Computed values

## interstitial H near the interface of SiO2 on relaxed Si0.75Ge0.25(001), 8.6-Å depth in Si$_{0.75}$Ge$_{0.25}$ relative to interface 1, 2 Si first neighbours at q = +1 versus 1 at q = -1
r2SCAN results
remark: one site in one model; a metastable level in HSE06; the same calculation in HSE06 missed its lab check
energy of the +1/0 transition level relative to the valence-band edge of Si$_{0.75}$Ge$_{0.25}$: 0.48 eV